[DFT (PBEsol)] KNa2BiBr6 [R3], +1.6% biaxial strain in the (0001) plane: volume = 33.8 Å^3/atom
[AFQMC] KAgO (potassium silver oxide) [No. 129]: energy of cohesion = 2.700 eV per atom
[r²SCAN+D3(BJ)-ATM] NOClF4 [I4cm], at 1.5 GPa: volume = 13.2 Å^3/atom
[SCAN] Mg-Au-Zn compound MgAuZn2 [No. 139]: DOS within ~0.2 eV of EF = 0.156 states/eV per atom, mean Fermi speed = 12.19 10⁵ m/s
[r2SCAN meta-GGA] Ba2PdAuP2 (barium palladium gold phosphide) [No. 187]: bulk elastic modulus = 69 GPa
[PET-OMat-S (machine-learned potential)] Sc-Ni-Cu compound Sc3NiCu2 [No. 65], biaxially strained by +3% in the (001) plane (remark: without LO-TO splitting): ω_max(Γ) = 214 cm⁻¹
[HSE06 hybrid DFT] Ta3P5 [Cmcm], +3% biaxial strain in the (010) plane: DOS within ~0.4 eV of EF = 0.397 states/eV per atom, strain-induced change in total energy = 19.13 meV per atom, mean in-plane stress σ∥ (positive = tensile) = 5.258 GPa
[r2SCAN meta-GGA] Ti-Co-Ga compound TiCo3Ga4 [No. 123] (remark: without LO-TO splitting): ω_max(Γ) = 262 cm⁻¹
[PET-OMAD-S (machine-learned potential)] HfPdSi [Pnma] (remark: without LO-TO splitting): ω_max(Γ) = 359 cm⁻¹
[PET-OMat-S (machine-learned potential)] V-Ni compound V4Ni [No. 12], +3% biaxial strain in (001), no Poisson relaxation (remark: without LO-TO splitting): ω_max(Γ) = 254 cm⁻¹
[rMS-RPBEl] Mg-Au-Sn compound MgAu2Sn [No. 6]: theoretical band gap = 0.00 eV
[PET-OMAD-S (machine-learned potential)] Ga6AlP3Bi4 [No. 160]: bulk elastic modulus = 51 GPa
[r2SCAN meta-GGA] PdGa7 [Fm-3m]: E_f = 0.00 eV per atom
[r2SCAN meta-GGA] wurtzite MgTe, strained +4.5% in shear between [11-20] and [0001]: theoretical band gap = 3.05 eV [measured: unstrained MgTe (β, wurtzite, P63mc): band gap = 3.49 eV (direct)]
[r2SCAN meta-GGA] Zn-Ag-Ga compound Zn2AgGa [No. 123]: product of resistivity and electron mean free path along the c direction = 8.993 10⁻¹⁶ Ω m²
[HSE12] Sc3C (scandium carbide) [No. 193]: theoretical band gap = 0.00 eV
[PET-OMat-S (machine-learned potential)] K2CdO2 (potassium cadmium oxide) [No. 139]: elastic tensor component C44 = 10.51 GPa, ν (Hill average) = 0.274, polycrystalline longitudinal sound velocity = 3.728 km s⁻¹, polycrystalline transverse sound velocity = 2.080 km s⁻¹, Debye temperature from elastic constants = 244.2 K
[r²SCANh] ordered Ac2NOBr0.5Cl0.5 [No. 21]: theoretical band gap = 1.86 eV
[PET-MAD-S 1.6 (machine-learned potential)] YRhTe (yttrium rhodium telluride) [No. 216]: lowest q = 0 optical phonon frequency ν_opt (minus sign if imaginary) = 145.8 cm⁻¹
[r2SCAN meta-GGA] Mn2RhB2 (manganese rhodium boride) [No. 65], strained +4.5% in shear between [010] and [001]: DOS within ~0.2 eV of EF = 0.370 states/eV per atom, degree of spin polarisation around EF = 23.30 %, maximum site-projected spin moment = 3.082 Bohr magnetons, strain-induced change in total energy = 10.12 meV per atom, shearing stress (τ) = 7.185 GPa
[Stillinger-Weber (force field)] ordered CdS0.25Se0.5Te0.25 [No. 38]: volume = 28.4 Å^3/atom
[DFT (PBEsol)] Ni3InSn2 [P6/mmm] (remark: doubtful): DOS within ~0.2 eV of EF = 0.360 states/eV per atom
[r2SCAN meta-GGA] Hf4N (hafnium nitride) [No. 221], -1.5% uniaxial deformation along [001]: ρ = 13.35 g/cm^3, mean distance to the closest neighbouring atom = 2.423 Å, minimum distance from N to its nearest neighbors = 2.216 Å, maximum distance from N to its first-shell neighbors = 2.260 Å, mean transverse strain ε_trans = 0.480 %
[OFR2] MgZn5Te6 (magnesium zinc telluride) [No. 162]: DOS within ~0.4 eV of EF = 0.324 states/eV per atom